Simulation summary

With r²SCAN + spin-orbit coupling, we obtain for electrons in GaAlS3 in Cc a thermoelectric power at 600 K and a carrier density of 1e+18 cm⁻³ of -636 μV K⁻¹, a thermoelectric power at 600 K and a carrier density of 1e+19 cm⁻³ of -442 μV K⁻¹, a thermoelectric power at 600 K and a carrier density of 1e+20 cm⁻³ of -275 μV K⁻¹ and a thermoelectric power at 600 K and a carrier density of 1e+21 cm⁻³ of -140 μV K⁻¹.